Task: estimate the r2SCAN result for a neutral Ca vacancy in Ca3CoIn3Sn2 in P-62m (27-atom cell, from the pure elements).
Answer: E_form 1.68 eV

Task: estimate the r²SCAN+D3(BJ)-ATM+SOC result for a neutral Zn interstitial in SrAu10Zn2 in P-1 (26-atom cell, from the pure elements) (remark: doubtful: it includes the strain energy of another functional's geometry).
Answer: E_form 0.34 eV